Calculated properties

crystal	symmetry	case	method	calculated energy gap of the photodiode's absorbing layer [eV]
monoclinic Se2S	C2, #5	wavelength: 405, thickness: 500, diameter: 20, bias: 1.2, gap: HSE06, bands: semilocal	HSE06, with r2SCAN's spin-orbit correction	2.03